DFT results

Q: What does r2SCAN + one-dimensional multiphonon theory with HSE06 coupling give for the (Zn_Ga–N_O) defect complex in monoclinic InGaZnO4 (space group P2/m, #10) (cation-ordered structure, O site coordinated by 2 Ga + 2 Zn, average distance 1.99 Å, total magnetic moment 2 μB for q = +2 and 1 μB for q = +1, metastable configuration for q = +1) (remark: one charge is never the lowest (negative U); from an extrapolated curve; other routes probably dominate; such values missed their lab check badly, and real capture can be far faster)?
A: The electron-capture cross section of the +2 charge state at 300 K, direct multiphonon process is 6e-17 cm².

Task: estimate the r2SCAN + one-dimensional multiphonon theory with HSE06 coupling result for the (F_O–C_O) defect complex in alpha-quartz SiO2 (space group P3_221, #154) (total magnetization (μB): 1 for q = 0, 0 for q = -1) (remark: other routes probably dominate; such values missed their lab check badly, and real capture can be far faster).
Answer: direct non-radiative multiphonon capture cross-section for holes at 300 K, defect initially in charge state -1 3e-23 cm²

Task: estimate the DD-r2SCAN + one-dimensional multiphonon theory with HSE06 coupling result for Tc on Zr's site in monoclinic ZrO2 (space group P21/c) (net spin 1 μB at charge +2 and 2 μB at charge +1) (remark: the host also self-traps holes; such values missed their lab check badly, and real capture can be far faster).
Answer: direct non-radiative multiphonon capture cross-section for holes at 300 K, defect initially in charge state +1 1.8e-18 cm²

Q: What does HISS + one-dimensional multiphonon theory with HSE06 coupling give for the (v_N–Ge_Al) defect complex in w-AlN (total magnetization (μB): 1 for q = +1, 0 for q = 0) (remark: other routes probably dominate; such values missed their lab check badly, and real capture can be far faster)?
A: The electron-capture cross section of the +1 charge state at 300 K, direct multiphonon process is 3.3e-21 cm².

Task: estimate the r2SCAN + one-dimensional multiphonon theory with HSE06 coupling result for As on N's site next to B on Ga's site in wurtzite GaN (space group P63mc) (net spin 0 μB at charge +2 and 1 μB at charge +1) (remark: one charge would lose its carrier to a band; from an extrapolated curve; other routes probably dominate; depends on where the coupling is taken; such values missed their lab check badly, and real capture can be far faster).
Answer: electron-capture cross section of the +2 charge state at 300 K, direct multiphonon process 4.6e-16 cm²

Q: What does HSE06 + one-dimensional multiphonon theory give for the (H_i–Hf_Al) defect complex in α-Al2O3 (space group R-3c, #167) (net spin moment: 1 μB for charge -1, 0 μB for charge -2, metastable defect configuration for charge -1) (remark: such values missed their lab check badly, and real capture can be far faster)?
A: The electron-capture cross section of the -1 charge state at 300 K, direct multiphonon process is 6.9e-19 cm², the electron-capture cross section of the -1 charge state at 150 K, direct multiphonon process is 1.1e-19 cm², the electron-capture cross section of the -1 charge state at 450 K, direct multiphonon process is 1.7e-18 cm², the direct multiphonon rate coefficient for electron capture at T = 300 K into the defect with initial charge q = -1 is 1.3e-11 cm³/s and the activation energy of the electron capture cross-section near 300 K, charge state -1 is 0.06 eV.

Q: What does HISS + one-dimensional multiphonon theory with HSE06 coupling give for the (Ti_Si–C_Si) defect complex in β-Si3N4 (space group P6_3/m, #176) (net spin moment: 0 μB for charge 0, 1 μB for charge -1, metastable defect configuration for charge -1) (remark: such values missed their lab check badly, and real capture can be far faster)?
A: The electron-capture cross section of the 0 charge state at 300 K, direct multiphonon process is 7.3e-22 cm².

Q: What does DD-r2SCAN + one-dimensional multiphonon theory with HSE06 coupling give for the (v_C–Ge_Si) defect complex in 4H-SiC (at the h site of Si and the k site of C, spin moment 0 μB in charge state +2 and 1 μB in charge state +1) (remark: the carrier changes its orbital on the way; such values missed their lab check badly, and real capture can be far faster)?
A: The direct non-radiative multiphonon capture cross-section for holes at 300 K, defect initially in charge state +1 is 3.6e-22 cm².

Task: estimate the DD-r2SCAN + one-dimensional multiphonon theory with HSE06 coupling result for the (v_Ga–N_O) defect complex in β-Ga2O3 (space group C2/m, #12) (Ga site: 4-fold O coordination, mean distance 1.84 Å, O site: 3-fold Ga coordination, mean distance 1.87 Å, net moment 1 μB (q = -1) and 0 μB (q = -2), metastable geometry for q = -2) (remark: one charge is never the lowest (negative U); such values missed their lab check badly, and real capture can be far faster).
Answer: electron-capture cross section of the -1 charge state at 300 K, direct multiphonon process 8.3e-19 cm²

Q: What does r2SCAN + one-dimensional multiphonon theory with HSE06 coupling give for Al on Zr's site in HfZrO4 (space group Pc) (net spin 2 μB at charge +1 and 1 μB at charge 0) (remark: the same atoms are lower as another defect; one charge would lose its carrier to a band; the host also self-traps holes; from an extrapolated curve; such values missed their lab check badly, and real capture can be far faster)?
A: The direct non-radiative multiphonon capture cross-section for holes at 300 K, defect initially in charge state 0 is 1.1e-18 cm².

Task: estimate the DD-r2SCAN + one-dimensional multiphonon theory with HSE06 coupling result for the point defect Si_i in Si-I (total magnetization (μB): 0 for q = +2, 1 for q = +1) (remark: one charge is never the lowest (negative U); such values missed their lab check badly, and real capture can be far faster).
Answer: direct non-radiative multiphonon capture cross-section for holes at 300 K, defect initially in charge state +1 9.6e-18 cm²

Task: estimate the DD-r2SCAN + one-dimensional multiphonon theory with HSE06 coupling result for the point defect Bi_La in hexagonal La2O3 (total magnetization (μB): 0 for q = +2, 1 for q = +1) (remark: one charge is never the lowest (negative U); one vibration describes it poorly; the host also self-traps holes; such values missed their lab check badly, and real capture can be far faster).
Answer: direct non-radiative multiphonon capture cross-section for holes at 300 K, defect initially in charge state +1 3.7e-17 cm²

Q: What does r2SCAN + one-dimensional multiphonon theory with HSE06 coupling give for As on O's site in wurtzite ZnO (space group P63mc) (net spin 2 μB at charge +1 and 1 μB at charge 0) (remark: from an extrapolated curve; depends on where the coupling is taken; such values missed their lab check badly, and real capture can be far faster)?
A: The direct non-radiative multiphonon capture cross-section for holes at 300 K, defect initially in charge state 0 is 7.2e-15 cm².

Q: What does HISS + one-dimensional multiphonon theory with HSE06 coupling give for the (v_Ge–In_Ge) defect complex in diamond-cubic Ge (total magnetization (μB): 1 for q = 0, 0 for q = -1) (remark: it has rearranged away from the named sites; the spin is unsure; from an extrapolated curve; other routes probably dominate; such values missed their lab check badly, and real capture can be far faster)?
A: The direct non-radiative multiphonon capture cross-section for holes at 300 K, defect initially in charge state -1 is 5.8e-19 cm².

Task: estimate the DD-r2SCAN + one-dimensional multiphonon theory with HSE06 coupling result for the point defect P_Si in zircon-type ZrSiO4 (net spin moment: 1 μB for charge -2, 0 μB for charge -3, metastable defect configuration for charge -2) (remark: it has rearranged away from the named sites; one charge is never the lowest (negative U); the repulsion is overstated; such values missed their lab check badly, and real capture can be far faster).
Answer: electron-capture cross section of the -2 charge state at 300 K, direct multiphonon process 4.4e-22 cm²

Q: What does HSE06 + one-dimensional multiphonon theory give for the point defect Tc_Ti in rutile (TiO2) (total magnetization (μB): 1 for q = +2, 2 for q = +1) (remark: depends on the cell's size; from an extrapolated curve; other routes probably dominate; such values missed their lab check badly, and real capture can be far faster)?
A: The electron-capture cross section of the +2 charge state at 300 K, direct multiphonon process is 1.5e-22 cm², the electron-capture cross section of the +2 charge state at 150 K, direct multiphonon process is 9e-23 cm², the electron-capture cross section of the +2 charge state at 450 K, direct multiphonon process is 3.6e-22 cm², the direct multiphonon rate coefficient for electron capture at T = 300 K into the defect with initial charge q = +2 is 1.9e-15 cm³/s and the activation energy of the electron capture cross-section near 300 K, charge state +2 is 0.04 eV.

Task: estimate the r2SCAN + one-dimensional multiphonon theory with HSE06 coupling result for the (v_In–F_O) defect complex in bixbyite In2O3 (space group Ia-3, #206) (In site surrounded by 6 O atoms averaging 2.19 Å away, m_tot(q = +2) = 2 μB, m_tot(q = +1) = 1 μB) (remark: the same atoms are lower as another defect; one charge would lose its carrier to a band; from an extrapolated curve; other routes probably dominate; such values missed their lab check badly, and real capture can be far faster).
Answer: electron-capture cross section of the +2 charge state at 300 K, direct multiphonon process 4.3e-17 cm²

Task: estimate the r2SCAN + one-dimensional multiphonon theory with HSE06 coupling result for the point defect Pd_Ti in tetragonal SrTiO3 (space group I4/mcm, #140) (total magnetization (μB): 1 for q = -1, 2 for q = -2) (remark: depends on the cell's size; may include a distortion of the host itself; such values missed their lab check badly, and real capture can be far faster).
Answer: electron-capture cross section of the -1 charge state at 300 K, direct multiphonon process 4.8e-17 cm²

Task: estimate the DD-r2SCAN + one-dimensional multiphonon theory with HSE06 coupling result for the point defect Zn_Ge in rutile GeO2 (space group P4_2/mnm, #136) (total magnetization (μB): 3 for q = +1, 2 for q = 0) (remark: other routes probably dominate; such values missed their lab check badly, and real capture can be far faster).
Answer: direct non-radiative multiphonon capture cross-section for holes at 300 K, defect initially in charge state 0 3.1e-21 cm²

Q: What does HSE06 + one-dimensional multiphonon theory give for Sn on C's site next to a vacancy of C in C (space group Fd-3m) (net spin 1 μB at charge +1 and 2 μB at charge 0) (remark: from an extrapolated curve; other routes probably dominate; such values missed their lab check badly, and real capture can be far faster)?
A: The direct non-radiative multiphonon capture cross-section for holes at 300 K, defect initially in charge state 0 is 7.6e-19 cm², the direct non-radiative multiphonon capture cross-section for holes at 150 K, defect initially in charge state 0 is 1e-18 cm², the direct non-radiative multiphonon capture cross-section for holes at 450 K, defect initially in charge state 0 is 7.3e-19 cm², the hole capture coefficient Cp at 300 K by direct multiphonon capture, initial charge state 0 is 1.1e-11 cm³/s and the Ea of the hole-capture cross-section σp(T) around 300 K (initial charge state q = 0) is -0.01 eV.

Task: estimate the r2SCAN + one-dimensional multiphonon theory with HSE06 coupling result for the point defect Sn_Zn in cubic ZnTe (space group F-43m, #216) (total magnetization (μB): 0 for q = +2, 1 for q = +1) (remark: other routes probably dominate; depends on where the coupling is taken; such values missed their lab check badly, and real capture can be far faster).
Answer: direct non-radiative multiphonon capture cross-section for holes at 300 K, defect initially in charge state +1 3e-19 cm²

Q: What does DD-r2SCAN + one-dimensional multiphonon theory with HSE06 coupling give for the (v_Si–P_Si) defect complex in zinc-blende SiGe (space group F-43m, #216) (chemically ordered alloy, total spin moment of 2 μ_B in the -1 charge state and 1 μ_B in the -2 charge state) (remark: the same atoms are lower as another defect; the spin is unsure; from an extrapolated curve; such values missed their lab check badly, and real capture can be far faster)?
A: The electron-capture cross section of the -1 charge state at 300 K, direct multiphonon process is 2.8e-16 cm².

Task: estimate the DD-r2SCAN + one-dimensional multiphonon theory with HSE06 coupling result for Nb on Hf's site next to interstitial H in monoclinic HfO2 (space group P21/c) (net spin 0 μB at charge 0 and 1 μB at charge -1) (remark: from an extrapolated curve; such values missed their lab check badly, and real capture can be far faster).
Answer: electron-capture cross section of the 0 charge state at 300 K, direct multiphonon process 3.1e-17 cm²

Task: estimate the HISS + one-dimensional multiphonon theory with HSE06 coupling result for the point defect Ge_Y in cubic Y2O3 (space group Ia-3, #206) (Y site surrounded by 6 O atoms averaging 2.28 Å away, m_tot(q = -2) = 1 μB, m_tot(q = -3) = 0 μB) (remark: such values missed their lab check badly, and real capture can be far faster).
Answer: electron-capture cross section of the -2 charge state at 300 K, direct multiphonon process 9.3e-21 cm²